Calculated properties

CuAu-ordered GaAlN2 (No. 115), +1.6% (001) biaxial strain | DFT-LDA | mh* (harmonic average over directions) 0.555 m_0 | strain-induced change in total energy 4.326 meV per atom | mean in-plane stress (negative in compression) 4.158 GPa
A-La2O3 | GGA-PBEsol | formation energy from the elements -3.52 eV/atom [experiment: formation enthalpy -428.7 kcal/mol (hexagonal, 298.15 K)]